PBE0-1/3 run on Al6GaP4As3 in Imm2, Si(P) (site 2 of 2), 1 in 8 (remark: doubtful) finished: total spin moment ms of the cell = 0.500 μ_B, largest single-site spin moment (m_max) = 0.113 μ_B